Calculated properties

thermally driven rhodium ALD on (211)-oriented Rh with (η5-C5H4Et)Rh(1,5-cod) in the first half-cycle and HCOOH in the second, doses: 10 Pa for 2 s then 100 Pa for 10 s, with 5 s purges, cod: 1,5-cyclooctadiene / a mean-field microkinetic model on rev-vdW-DF2 (worse than guessing on published processes) (remark: this model missed its lab check; every site acts as a step edge in the model; the precursor already loosens a ligand as it lands; the model has no sink for the precursor's carbon, so any that stays limits growth; self-limited growth, with solid C favoured) / net Rh growth per cycle at 300 °C 0.49 atoms/nm²